Simulation summary

compound & system & theory & remark & result \\
\hline
a-TiO2 (4.1 OH/nm²) & reaction Mo(C6H6)2 → Mo(C6H6)* + C6H6, surface cell area 1.46 nm² & r2SCAN+rVV10 & one patch of a glass that a learned potential made & length of the new Mo-O bond in the product 2.11 Å \\
α-cristobalite SiO2(101) slab terminated with OCH3 at 4.9 groups/nm² & reaction OMe* + MoOCl4 → MoOCl4(OMe)* (bound by one of its O in the place of that OMe), surface cell area 1.63 nm² & r2SCAN+rVV10 & - & length of the new Mo-O bond in the product 1.83 Å; length of the new O-Si bond in the product 1.64 Å \\